Calculated properties

compound & space group & case & theory & result \\
\hline
ScAuNAs & R3m & under an applied pressure of 3 GPa & r²SCAN & volume 18.5 Å³/atom \\
In$_{2}$GaP$_{3}$ & Imm2 & +1.5% [100] uniaxial strain, lateral dimensions fixed & LDA & mean electron mass 0.06 m_e \\
Zr3Ti4N7 & R3m & +1.5% uniaxial strain along [0001] & PBE & mean transverse strain -0.422 % \\
CdCl$_{2}$ & - & 2D form, uniaxial strain of +1% in the sheet plane, transverse to the shortest primitive vector & LDA & electron affinity 4.31 eV \\